Computed values

Calculations on the etch step (*O)2SiF2 + HF(g) + NH3(g) → (*O)SiF3 + *OH + NH3(g) (HF breaking the Si-O back bond, with NH3 as the proton's relay; once the site has reacted with 1 HF) on amorphous SiO₂ (4.1 OH/nm²) (site with one Si atom initially bonded to two F (1.57, 1.57 Å) and two O (1.61, 1.61 Å), 1.45 nm² surface cell) with transition-state theory on HSE06-D3(BJ)//r2SCAN+rVV10 (remark: r2SCAN+rVV10 missed its lab check on barriers; one patch of a glass that a learned potential made; one site of one small amorphous model; the products lie above the transition state; the surface is metastable, as it has a lower form) yield a log10 of the rate constant of crossing the barrier in s⁻¹ (from the adsorbed state, 25 °C) of 0.7, a log10 of the rate constant of crossing the barrier in s⁻¹ (from the adsorbed state, 250 °C) of 6.0 and a log10 of the rate constant of crossing the barrier in s⁻¹ (from the adsorbed state, 600 °C) of 8.8.